Simulation summary

When Zr on Si's site next to a vacancy of O in α-quartz SiO2 (space group P3221) (charge +2, atom: O with 1 Si at 1.62 Å and 1 Zr at 1.94 Å, 1.9 Å from the defect) is calculated with r²SCAN, the QTAIM atomic charge of O in the ground state is -1.38 e and the defect-induced change in the Bader charge on oxygen is 0.24 e.
We ran r2SCAN on r2SCAN+rVV10 geometries on a surface O atom (bonded to 2 Hf; accepting an H bond from N; 1.4 Å below the adsorbate-free surface's top heavy atom) beside reacted Zr(NMe2)4 (turned into C8H25N4Zr (with H from the slab, on Hf and O)) on amorphous HfO2 with 6.7 OH groups/nm² (θ = 0.84 nm⁻²) (remark: one small patch, and a learned potential made the glass; other products may be lower) and found that its atoms-in-molecules (AIM) charge on O in the ground state is -1.26 e and its net Bader charge of the core-ionized oxygen atom, core-hole charge included is -0.76 e.
When an O atom (bonded to C, and to Al of the surface) of intact adsorbed RuCpEt(CO)2 on amorphous Al2O3 with 7.2 OH groups/nm² (θ = 0.90 nm⁻²) is calculated with r2SCAN on r2SCAN+rVV10 geometries (remark: one small patch, and a learned potential made the glass; the surface is metastable, as it has a lower form), the atoms-in-molecules (AIM) charge on O in the ground state is -1.25 e, the net Bader charge of the core-ionized oxygen atom, core-hole charge included is -0.75 e and the gain in QTAIM electron population of the adsorbate due to the core hole (exaggerates the charge transfer) is 0.07.